{"compound": "IrRhZnAl", "space_group": "F-43m, cubic", "method": "HSEsol+SOC", "elastic stiffness coefficient c44 [GPa]": 136.1, "Poisson's ratio (Voigt–Reuss–Hill average)": 0.278, "polycrystalline longitudinal elastic wave velocity vl [km/s]": 5.723, "transverse acoustic velocity vT in polycrystalline form [km/s]": 3.176, "Debye temperature from elastic constants [K]": 447.8}
{"compound": "BSi2As", "space_group": "I-42d, tetragonal", "method": "PET-OMAD-S (machine-learned potential)", "elastic stiffness coefficient c44 [GPa]": 95.24, "Poisson's ratio (Voigt–Reuss–Hill average)": 0.216, "Vickers hardness (empirical model) [GPa]": 11.20, "polycrystalline longitudinal elastic wave velocity vl [km/s]": 7.478, "transverse acoustic velocity vT in polycrystalline form [km/s]": 4.500, "Debye temperature from elastic constants [K]": 586.9}
{"compound": "AgIr2Cu", "space_group": "P4/mmm, tetragonal", "method": "PET-OMat-S (machine-learned potential)", "elastic stiffness coefficient c44 [GPa]": 69.27, "Poisson's ratio (Voigt–Reuss–Hill average)": 0.370, "polycrystalline longitudinal elastic wave velocity vl [km/s]": 4.086, "transverse acoustic velocity vT in polycrystalline form [km/s]": 1.855, "Debye temperature from elastic constants [K]": 254.4}
{"compound": "CaRuSn", "space_group": "P4/nmm", "method": "PET-OMat-S (machine-learned potential)", "elastic stiffness coefficient c44 [GPa]": 11.72, "Poisson's ratio (Voigt–Reuss–Hill average)": 0.297, "polycrystalline longitudinal elastic wave velocity vl [km/s]": 3.906, "transverse acoustic velocity vT in polycrystalline form [km/s]": 2.100, "Debye temperature from elastic constants [K]": 241.2}